Computed values

When a neutral N vacancy (site 1 of 4) in Ti5Nb2N7 in C2/m (42-atom cell) is calculated with DFT (PBE), the mean outward shift of the defect site's first shell of neighbours is 0.062 Å and the largest shift of a host atom is 0.082 Å.

When a neutral Zr vacancy in C1 In1 Mg1 Zr1 in P-6m2 (simulation box of 32 atoms) is calculated with r2SCAN meta-GGA, the mean outward shift of the defect site's first shell of neighbours is 0.130 Å and the largest shift of a host atom is 0.197 Å.

We ran DFT (PBEsol) on a neutral As vacancy (site 5 of 5) in As5 Ga8 In2 Sb5 in P1 (simulation box of 40 atoms) and found that its mean outward shift of the defect site's first shell of neighbours is -0.284 Å and its largest shift of a host atom is 0.904 Å.

We ran r2SCAN meta-GGA on a neutral Si vacancy (next to 2 Ge, 3 Mo, 3 Si and 2 W) in Ge2 Mo1 Si4 W2 in Fmm2 (simulation box of 27 atoms) and found that its mean outward shift of the defect site's first shell of neighbours is 0.007 Å and its largest shift of a host atom is 0.127 Å.

When a neutral Zn vacancy (site 5 of 5) in S3 Se2 Zn5 in Cm (simulation box of 30 atoms) is calculated with DFT (PBE), the mean outward shift of the defect site's first shell of neighbours is 0.023 Å and the largest shift of a host atom is 0.109 Å.

When a neutral Pd vacancy in As2 Pd2 Sr1 in I4/mmm (simulation box of 25 atoms) is calculated with DFT (PBE), the mean outward shift of the defect site's first shell of neighbours is -0.037 Å and the largest shift of a host atom is 0.046 Å.

We ran DFT (PBE) on a neutral N vacancy (site 2 of 2) in C2 N3 Zr5 in R-3m (simulation box of 40 atoms) and found that its mean outward shift of the defect site's first shell of neighbours is 0.058 Å and its largest shift of a host atom is 0.064 Å.

When a neutral As vacancy (next to 4 Ga) in Al1 As4 Ga2 In1 in R3m (simulation box of 32 atoms) is calculated with DFT (PBE), the mean outward shift of the defect site's first shell of neighbours is -0.094 Å and the largest shift of a host atom is 0.483 Å.

When a neutral Sc vacancy in Al1 N2 Sc1 in R-3m (in-plane biaxial strain of +2%, (0001) orientation (pseudocubic {111}), 32-atom simulation cell) is calculated with DFT-LDA, the mean outward shift of the defect site's first shell of neighbours is 0.104 Å and the largest shift of a host atom is 0.112 Å.

When a neutral Ti vacancy in Cs1 F3 Ti1 in Pm-3m (simulation box of 40 atoms) is calculated with DFT (PBEsol), the mean outward shift of the defect site's first shell of neighbours is 0.217 Å and the largest shift of a host atom is 0.217 Å.

We ran r2SCAN+rVV10 on a neutral W antisite on the Se site (site 4 of 4) in Mo1 Se4 W1 in C2/m (simulation box of 24 atoms) and found that its mean outward shift of the defect site's first shell of neighbours is -0.135 Å and its largest shift of a host atom is 0.137 Å.

We ran DFT (PBE) on a neutral Mg vacancy (next to 2 In and 10 Mg) in In1 Mg5 in P-62m (simulation box of 36 atoms) and found that its mean outward shift of the defect site's first shell of neighbours is -0.038 Å and its largest shift of a host atom is 0.079 Å.

We ran DFT (PBE) on a neutral W vacancy in tetragonal WSi2 in I4/mmm (under +1% of biaxial strain in the (001) plane, 27-atom cell) and found that its mean outward shift of the defect site's first shell of neighbours is -0.023 Å and its largest shift of a host atom is 0.037 Å.

When a neutral O vacancy (next to 1 Hf, 3 O and 2 Ti) in Hf2ZrTiO8 in Pm (24-atom cell) is calculated with DFT (PBEsol), the mean outward shift of the defect site's first shell of neighbours is -0.032 Å and the largest shift of a host atom is 0.157 Å.

When a neutral C vacancy in HfC in I4/mmm (under -0.8% of biaxial strain in the (001) plane, 32-atom cell) is calculated with DFT (PBE), the mean outward shift of the defect site's first shell of neighbours is 0.074 Å and the largest shift of a host atom is 0.083 Å.

We ran DFT (PBE) on a neutral P vacancy (site 4 of 6) in β-ruthenium tetraphosphide (simulation box of 30 atoms) and found that its mean outward shift of the defect site's first shell of neighbours is 0.000 Å and its largest shift of a host atom is 0.299 Å.

We ran DFT (PBEsol) on a neutral F vacancy (site 3 of 3) in F8 Mg3 Zn1 in Cmmm (simulation box of 24 atoms) and found that its mean outward shift of the defect site's first shell of neighbours is 0.027 Å and its largest shift of a host atom is 0.035 Å.

When a neutral Se vacancy (site 2 of 2) in In3GaSe2S2 in P3m1 (under +1.5% of biaxial strain in the (0001) plane, 32-atom cell) is calculated with PBE+D3(BJ), the mean outward shift of the defect site's first shell of neighbours is -0.263 Å and the largest shift of a host atom is 0.271 Å.

We ran DFT (PBEsol) on a neutral As-on-Ge antisite in BeGePAs in R3m (28-atom cell) and found that its mean outward shift of the defect site's first shell of neighbours is 0.056 Å and its largest shift of a host atom is 0.063 Å.

We ran DFT (PBEsol) on a neutral N vacancy (site 2 of 2) in δ3-molybdenum mononitride (simulation box of 32 atoms) and found that its mean outward shift of the defect site's first shell of neighbours is 0.031 Å and its largest shift of a host atom is 0.103 Å.

We ran DFT (PBEsol) on a neutral In vacancy (site 2 of 2) in In2GaAlO6 in R3 (40-atom cell) and found that its mean outward shift of the defect site's first shell of neighbours is 0.151 Å and its largest shift of a host atom is 0.409 Å.

We ran DFT (PBEsol) on a neutral Ge antisite on the Sn site in C4 Ge1 Si2 Sn1 in Pm (simulation box of 32 atoms) and found that its mean outward shift of the defect site's first shell of neighbours is -0.121 Å and its largest shift of a host atom is 0.126 Å.

When a neutral Hf vacancy in hafnium(III) nitride (HfN) in P63/mmc (-3% biaxial strain in the (0001) plane, 36-atom supercell) is calculated with DFT (PBE), the mean outward shift of the defect site's first shell of neighbours is 0.073 Å and the largest shift of a host atom is 0.076 Å.

When a neutral Zr vacancy in Mo2 Zr1 in I41/amd (-0.8% biaxial strain in the (001) plane, 24-atom supercell) is calculated with DFT (PBEsol), the mean outward shift of the defect site's first shell of neighbours is -0.015 Å and the largest shift of a host atom is 0.029 Å.

We ran DFT (PBEsol) on a neutral Ni antisite on the Si site in Co1 Ni1 Si4 in P4/mmm (simulation box of 24 atoms) and found that its mean outward shift of the defect site's first shell of neighbours is -0.010 Å and its largest shift of a host atom is 0.060 Å.

When a neutral Pb vacancy in Y5Pb3 in P63/mcm (32-atom cell) is calculated with r2SCAN meta-GGA, the mean outward shift of the defect site's first shell of neighbours is -0.010 Å and the largest shift of a host atom is 0.111 Å.

When a neutral O vacancy (site 1 of 6) in α-Bi2SeO5 in Aem2 (32-atom cell) is calculated with r2SCAN+D3(BJ), the mean outward shift of the defect site's first shell of neighbours is -0.338 Å and the largest shift of a host atom is 0.834 Å.

We ran r2SCAN meta-GGA on a neutral Nb vacancy in Nb2CAs MAX phase in P63/mmc (simulation box of 32 atoms) and found that its mean outward shift of the defect site's first shell of neighbours is -0.011 Å and its largest shift of a host atom is 0.093 Å.

When a neutral N vacancy in yttrium(III) nitride (YN) in P63/mmc (simulation box of 48 atoms) is calculated with r2SCAN meta-GGA, the mean outward shift of the defect site's first shell of neighbours is 0.088 Å and the largest shift of a host atom is 0.102 Å.

When a neutral Cr vacancy in CuAl2-type chromium diantimonide (simulation box of 24 atoms) is calculated with DFT (PBE), the mean outward shift of the defect site's first shell of neighbours is 0.042 Å and the largest shift of a host atom is 0.095 Å.

When a neutral In vacancy in B1 In1 P1 Sb1 in R3m (simulation box of 28 atoms) is calculated with r2SCAN meta-GGA, the mean outward shift of the defect site's first shell of neighbours is -0.302 Å and the largest shift of a host atom is 0.333 Å.

We ran DFT (PBE) on a neutral Y vacancy in Bi1 Mg1 Sb1 Y1 in P4/nmm (simulation box of 32 atoms) and found that its mean outward shift of the defect site's first shell of neighbours is -0.006 Å and its largest shift of a host atom is 0.175 Å.